With DD-r2SCANH, we obtain for Sn7GeAs8Se8 [P2] (under an applied pressure of 3 GPa) a calculated VBM–CBM gap of 1.57 eV.

Calculations on RbCoF6 [R-3m] with HSE06 yield a calculated VBM–CBM gap of 2.56 eV.

With HSE06, we obtain for Pb3SiGe4 [Amm2] (on the lattice of Sn3SiGe4) a calculated VBM–CBM gap of 0.00 eV.

With AM05, we obtain for W3Zn2CdGe6 [Fmmm] a calculated VBM–CBM gap of 0.00 eV.